DFT results

## aqueous cleavage of the Si-O bond of Si(CH(CH3)2)(OH)2-OSiH3 (a cluster model of a low-k film or a silane's monolayer) by water, associative pathway in pure water, 3 extra explicit H2O
ωB97M-V/SMD//B3LYP-D4 results
remark: this method missed its lab check; in ωB97M-V/SMD it lies below a neighboring minimum, so is no barrier from that side
G_rel of the 1st TS (Si–O formation with 2-fold H transfer, 25 °C, separated reactants as reference): 107.0 kJ/mol
Gibbs free energy of TS2 (Si–O bond cleavage with H transfer) relative to the separated reactants at 25 °C: 103.7 kJ/mol

## the aqueous cleavage of the Si-Si bond of SiH2(OH)-SiH2OH (a cluster model of silicon) by water, 3 further explicit waters, in pure water, associative path
r2SCAN-D4/SMD//B3LYP-D4 results
remark: this method missed its lab check; in ωB97M-V/SMD it lies below a neighboring minimum, so is no barrier from that side
G_rel of the 1st TS (Si–O formation with 2-fold H transfer, 25 °C, separated reactants as reference): 67.4 kJ/mol

## HF attack on cluster-modeled low-k organosilicate (SiF3-CH3) in water with Si-C bond rupture, 1 further explicit water, etchant at 1 mol/L, associative path
DLPNO-CCSD(T)/CBS//B3LYP-D4 plus ωB97M-V/SMD solvation results
remark: this method missed its lab check; in ωB97M-V/SMD it lies below a neighboring minimum, so is no barrier from that side
G_rel of the Si–F bond-forming, H-transfer transition state TS1 (25 °C, zero at separated reactants): 57.9 kJ/mol

## Si–O bond cleavage in the low-k organosilicate cluster model Si(OSiH3)2(CH3)–OSiH3 by HF2⁻ with NH4⁺ in aqueous solution, associative route in 1 M pre-associated etchant with 3 extra explicit solvent waters
ωB97M-V/C-PCM//B3LYP-D4 results
remark: this method missed its lab check; in ωB97M-V/SMD it lies below a neighboring minimum, so is no barrier from that side
first transition-state free energy referenced to the reactants at infinite separation (silicon–fluorine bond formation, 25 °C): 66.1 kJ/mol
Gibbs free energy of TS2 (Si–O bond cleavage with H transfer) relative to the separated reactants at 25 °C: 66.8 kJ/mol